Calculated properties

Within HISS, an O vacancy near the interface of amorphous Al2O3 on ZnO(11-20) (3.8 Å into the ZnO from interface 1, at a site bonded to 4 Zn) (remark: one site in one model; a metastable level in HSE06; the same calculation in HSE06 missed its lab check) is found to have a Fermi level position above the ZnO VBM where the stable charge state changes between +2 and +1 of 2.62 eV and a Fermi level position above the ZnO VBM where the stable charge state changes between +1 and 0 of 1.99 eV.